Task: estimate the r2SCAN+rVV10 result for F2 adsorbed on bare α-Al2O3(0001) (coverage 0.73 per nm², reacted: split into 2 × F (on Al), 1 F-F bond opened) (remark: the gap nearly closes, so it's sensitive to the cell and method).
Answer: nonlocal dispersion term of the adsorption energy -0.06 eV

Task: estimate the r2SCAN+rVV10 result for SOCl2 on an otherwise clean Mo(110) surface (coverage 0.89 per nm², reacted: split into S (on Mo), O (on Mo) and 2 × Cl (on Mo), 1 S-O and 2 S-Cl bonds opened).
Answer: nonlocal dispersion term of the adsorption energy -0.57 eV

Q: What does r2SCAN+rVV10 give for atomic H adsorbed on hydroxylated tetragonal SrTiO3(001), SrO-ended, with 3.3 OH that bridge two Sr and 3.3 lattice OH per nm² (coverage 0.83 per nm²) (remark: the program warned about an electronic state; a self-trapped state could be lower; the gap nearly closes, so it's sensitive to the cell and method; the real surface's reconstruction is left out; the surface is metastable, as it has a lower form)?
A: The nonlocal dispersion term of the adsorption energy is -0.03 eV, the zero-point energy change on adsorption is 0.32 eV and the highest harmonic wavenumber of the adsorbate is 3168 cm-1.

Q: What does r2SCAN+rVV10 give for Cl2 adsorbed on bare θ-TaN(0001), ending in Ta (coverage 1.12 per nm², reacted: split into 2 × Cl (on Ta), 1 Cl-Cl bond opened) (remark: the surface is metastable, as it has a lower form)?
A: The nonlocal dispersion term of the adsorption energy is -0.37 eV.

Q: What does r2SCAN+rVV10 give for adsorbed CH3 on clean anatase-TiO2(101) (coverage 0.86 per nm², intact) (remark: a self-trapped state could be lower; the gap nearly closes, so it's sensitive to the cell and method)?
A: The nonlocal dispersion term of the adsorption energy is -0.14 eV, the zero-point energy change on adsorption is 0.24 eV and the highest harmonic wavenumber of the adsorbate is 3090 cm-1.

Task: estimate the r2SCAN+rVV10 result for atomic H adsorbed on AlN(10-10), with one NH2 on each top Al and one H on each top N (coverage 1.08 per nm²) (remark: a self-trapped state could be lower).
Answer: nonlocal dispersion term of the adsorption energy -0.10 eV, zero-point energy change on adsorption 0.32 eV and highest harmonic wavenumber of the adsorbate 3026 cm-1

Q: What does r2SCAN+rVV10 give for SiH2 adsorbed on Si(111)-(1×1)-H with monolayer H termination of the top Si atoms (coverage 0.87 per nm², reacted: SiH3 (with H from the surface, on Si))?
A: The nonlocal dispersion term of the adsorption energy is -0.14 eV.

Task: estimate the r2SCAN+rVV10 result for SiMe2(NMe2)2 adsorbed on bare α-MoO3(010) (coverage 0.77 per nm², intact) (remark: the gap nearly closes, so it's sensitive to the cell and method; at best metastable, as a reacted form is lower in r2SCAN+rVV10).
Answer: nonlocal dispersion term of the adsorption energy -0.46 eV

Q: What does r2SCAN+rVV10 give for ZnMe2 adsorbed on Ir(111), with a quarter layer of O in fcc hollows (2×2) (coverage 0.98 per nm², reacted: split into ZnCH3 (on Ir) and CH3 (on Ir), 1 Zn-C bond opened)?
A: The nonlocal dispersion term of the adsorption energy is -0.49 eV.

Q: What does r2SCAN+rVV10 give for F2/MgO(100), clean surface (coverage 0.71 per nm², reacted: split into 2 × F (on Mg), 1 F-F bond opened)?
A: The nonlocal dispersion term of the adsorption energy is -0.10 eV.

Task: estimate the r2SCAN+rVV10 result for atomic F adsorbed on bare InAs(110) (coverage 0.64 per nm²) (remark: a self-trapped state could be lower; the gap nearly closes, so it's sensitive to the cell and method).
Answer: nonlocal dispersion term of the adsorption energy -0.11 eV, zero-point energy change on adsorption 0.05 eV and highest harmonic wavenumber of the adsorbate 339 cm-1

Task: estimate the r2SCAN+rVV10 result for FNO on an otherwise clean Cu(111) surface (coverage 1.14 per nm², reacted: split into F (on Cu) and NO (on Cu), 1 F-N bond opened).
Answer: nonlocal dispersion term of the adsorption energy -0.23 eV

Task: estimate the r2SCAN+rVV10 result for trisilylamine adsorbed on bare Pt(111) (coverage 0.94 per nm², reacted: split into Si3NH3 (on Pt) and 6 × H (on Pt), 6 Si-H bonds opened).
Answer: nonlocal dispersion term of the adsorption energy -0.85 eV

Q: What does r2SCAN+rVV10 give for clean monoclinic ZrO2(001) substrate after HF adsorption (coverage 0.93 per nm², reacted: split into F (on Zr) and H (on O), 1 F-H bond opened) (remark: the surface is metastable, as it has a lower form)?
A: The nonlocal dispersion term of the adsorption energy is -0.10 eV.

Task: estimate the r2SCAN+rVV10 result for CF2 adsorbed on bare bixbyite In2O3(111) (coverage 0.56 per nm², intact) (remark: electrons probably enter the slab's conduction band, so it's sensitive to the cell and method; a lower structure may have been missed; a bond of the surface opens).
Answer: nonlocal dispersion term of the adsorption energy -0.23 eV, zero-point energy change on adsorption 0.15 eV and highest harmonic wavenumber of the adsorbate 1125 cm-1

Task: estimate the r2SCAN+rVV10 result for atomic Br on β-Si3N4(0001) with NH2 and NH groups at 6.0 and 6.0 per nm² respectively (coverage 0.67 per nm²) (remark: a self-trapped state could be lower; the gap nearly closes, so it's sensitive to the cell and method).
Answer: nonlocal dispersion term of the adsorption energy -0.14 eV and zero-point energy change on adsorption 0.01 eV